DFT results

Calculations on an In atom (bonded to 6 O at 2.05 to 2.51 Å) in amorphous multicomponent oxide with In, Ga and Zn cations in a mole ratio of 2:1:1 (pristine structure from quench run 2) with r2SCAN (remark: such values missed their lab check, which had only other elements; a learned potential made the glass) yield a nuclear quadrupole interaction constant C_Q(¹¹⁵In) of 419 MHz and an EFG asymmetry parameter η of 0.02.